Simulation summary

Y3C (Immm, no. 71), (001) surface plane, top layer Y, then YC; r2SCAN+rVV10; surface energy: 0.98 J/m2
Mg2Nb2O7 (C2/m, no. 12), (021) surface plane, top layer O, then O; DFT (r2SCAN); surface energy: 0.72 J/m2
Hf (hafnium) (P6_3/mmc, no. 194), (10-12) surface plane, top layer Hf, then 2 Hf; DFT (r2SCAN); surface energy: 1.84 J/m2
UCu4Al8 (I4/mmm), (110) surface, ending in half a plane of Cu over 2 Al; DFT (r2SCAN); surface energy: 1.52 J/m2
TiTaO4 (Cmmm, no. 65), (100) surface plane, top layer O, then TiTaO2; DFT (r2SCAN); surface energy: 1.09 J/m2
filled skutterudite BaPt4Ge12, (100) surface plane, top layer a half-occupied layer of Pt, then 4 Ge; DFT (r2SCAN); surface energy: 0.93 J/m2
TiS (P-6m2), (0001) surface, ending in half a plane of S over Ti; DFT (r2SCAN); surface energy: 1.96 J/m2
LiAlSi2O6 (C2/c), (11-1) surface, ending in Li over O; DFT (r2SCAN); surface energy: 1.40 J/m2
LiN3 (C2/m), (31-1) surface, ending in N over LiN; DFT (r2SCAN); surface energy: 0.25 J/m2
YZrAs2 (R-3m, no. 166), (10-11) surface plane, top layer a half-occupied layer of Y, then As; DFT (r2SCAN); surface energy: 1.34 J/m2
hcp erbium, (10-11) surface plane, top layer Er, then Er; DFT (r2SCAN); surface energy: 1.10 J/m2
NiGe (nickel germanide) (P6_3/mmc, no. 194), (10-11) surface plane, top layer a half-occupied layer of Ni, then Ge; DFT (r2SCAN); surface energy: 1.29 J/m2
niobium indium carbide MAX phase, (10-10) surface plane, top layer In (out of Nb2In), then 2 Nb (out of Nb2In) and 2 C; DFT (r2SCAN); surface energy: 1.82 J/m2
Ba9In4 (I4/m, no. 87), (110) surface plane, top layer a half-occupied layer of Ba, then Ba and In; DFT (r2SCAN); surface energy: 0.48 J/m2
SnTe2S6 (C2/m, no. 12), (100) surface plane, top layer Te, then 2 S; r2SCAN+rVV10; surface energy: 0.30 J/m2
Ti6O (P-31m, no. 162), (0001) surface plane, top layer a half-occupied layer of O, then 3 Ti; DFT (r2SCAN); surface energy: 2.08 J/m2